CoMg30CaO32 in P4/mmm | r2SCAN+U | site moments (Co) 2.56 μB
PdNi2CoN in P4/mmm | r2SCAN | site moments (Co) 1.83 μB | site moments (Ni) 0.56 μB | site moments (Pd) 0.24 μB | site moments (N) 0.10 μB
V2NpRbO8 in C2/m | r2SCAN+U | site moments (Np) 1.76 μB
Na2MnNpTe4 in P2/m | r2SCAN+rVV10 | site moments (Mn) 4.38 μB | site moments (Np) 3.63 μB
MoPa2MnO8 in I-4m2 | r2SCAN+U | site moments (Mn) 4.38 μB | site moments (Mo) -1.31 μB
Ag3F4 in I-42d | r2SCAN | site moments (F) 0.09 μB
GaBa3As in C2/m | r2SCAN+rVV10 | site moments (Ga) 0.07 μB
Co3FeMo2 in P6_3/mmc | r2SCAN | site moments (Mo) 0.12 μB | site moments (Fe) 2.73 μB | site moments (Co) 1.76 μB
TiZrAgS4 in Imm2 | r2SCAN | site moments (Zr) 0.07 μB | site moments (Ti) 0.60 μB
CrCs5Cl8 in Cmmm | r2SCAN+U+rVV10 | site moments (Cr) 2.76 μB
ZnCo6Ti5 in Immm | r2SCAN | site moments (Zn) -0.05 μB
IrRhNiTa in Pmmm | r2SCAN | site moments (Ta) -0.07 μB | site moments (Ni) 0.48 μB | site moments (Rh) 0.22 μB | site moments (Ir) 0.16 μB
VAl3Ac4O12 in Im-3m | r2SCAN+U | site moments (V) 1.51 μB
Mn3FeIr4 in Pmmm | r2SCAN | site moments (Fe) 3.15 μB
Ag3GeCl2F6 in C2/m | r2SCAN | site moments (Cl) 0.11 μB
Ni2Pt3Cu4 in C2/m | r2SCAN | site moments (Ni) 0.84 μB